Calculated properties

Within r²SCAN, the (1 0 1) face of Ni-Ga-Al compound Ni₅Ga₄Al (space group P4/mmm, tetragonal) (8.5 Å thick film) is found to have an E_vac − E_F of 4.66 eV.
The (111) surface of Cs2UBr6 (space group Fm-3m) (6.4 Å film) was studied in GGA-PBEsol (remark: doubtful), where its E_vac − E_F equals 3.91 eV.
The (101) surface of Mg3Ge2 (space group P43212) (9.9 Å film) was studied in optB86b-vdW, where its density of states within about 0.2 eV of the Fermi energy equals 0.248 states/eV per atom.
The (0 1 0) face of titanium selenide (Ti₃Se) (space group Cmcm, orthorhombic) (4.7 Å thick film) was studied in r²SCAN, where its density of states within about 0.2 eV of the Fermi energy equals 0.922 states/eV per atom.
MoRu2Al (space group P4/mmm) was studied in GGA-PBEsol, where its atomic volume equals 13.7 A^3/atom.
AlNbO₄ (aluminum niobate) (space group C2/c, monoclinic) was studied in DD-RSH-CAM, where its calculated band gap equals 5.10 eV.
The (112̄0) face of PdNi₃GeSi (space group P3m1, trigonal) (5.9 Å thick film) was studied in r²SCAN+rVV10, where its density of states within about 0.2 eV of the Fermi energy equals 0.650 states/eV per atom.
Within r²SCAN, the (101) surface of BaLa2O2 (space group I4/mmm) (4.1 Å film) is found to have an IP of 2.23 eV.
Within GGA-PBEsol, a B atom occupying a C lattice site in niobium chromium gallium carbide (NbCrGaC) (space group P6₃mc, hexagonal) (1-in-8 replacement) is found to have a density of states within about 0.4 eV of the Fermi energy of 0.650 states/eV per atom.
Within r²SCAN+D3(BJ), a sheet of NbMo3S4Se4 (space group Cm) (1 layer) is found to have a mean NN distance of 2.457 Å, a vertical distance between the top and bottom atoms of 3.314 Å, a cell parameter a of 3.291 Å and a unit cell dimension b of 11.40 Å.
Ga substituting for Nb in Nb2O5 (space group P-1) (1 in 8) was studied in r²SCAN, where its cell parameter a equals 3.807 Å, its unit cell dimension b equals 3.952 Å, its unit-cell edge length c equals 6.715 Å, its average of the 6 shortest interatomic distances from the doping site equals 1.974 Å and its volume change per atom equals -1.282 %.
A neutral native Ga interstitial in indium gallium antimonide (In₄Ga₃Sb₇) (space group I4̄m2, tetragonal) (supercell size: 28 atoms, reference: pure elements) was studied in HSE (remark: doubtful: it includes the strain energy of another functional's geometry), where its formation energy equals 1.95 eV.